First-principles data

CaAgAl₆ (space group P4/mmm, No. 123), neutral Al vacancy defect (5-fold site), 32-atom supercell, referenced to the pure elements by LDA (remark: doubtful: it includes the strain energy of another functional's geometry) -> formation energy 1.1 eV
Nb₃Al₈(100) (space group C2/m, No. 12), 9.2 Å thick film by vdW-DF2 (remark: doubtful: it includes the strain energy of another functional's geometry) -> surface energy 1.6 J/m²